Formula  Case  Functional  Remark  ΔH_rxn(298 K) [eV]
the reaction Rh(hfac)(CO)2(g) + 7 H2O(g) → Rh(s) + CF3CHO(g) + 5 CO2(g) + 11/2 H2(g) + 3 HF(g)  hfac: hexafluoroacetylacetonate  ωB97M-V with measured sublimation enthalpies  this method missed its lab check  0.02
reaction IrCl(CO)3(g) + 1/2 Zn(C2H5)2(g) → Ir(s) + 1/2 ZnCl2(g) + 1/2 C2H4(g) + 1/2 C2H6(g) + 3 CO(g)  -  ωB97M-V with measured sublimation enthalpies  this method missed its lab check  0.23
reaction MoO2(acac)2(g) + 2 Si2H6(g) → Mo(s) + 2 CH3CCC(CH3)O(g) + 4 SiO(g) + 7 H2(g)  acac: acetylacetonate  ωB97M-V with measured sublimation enthalpies  this method missed its lab check  7.53
reaction Ru(acac)3(g) + 12 O2(g) → Ru(s) + 15 CO2(g) + 21/2 H2(g)  acac: acetylacetonate  ωB97M-V with measured sublimation enthalpies  this method missed its lab check  -48.64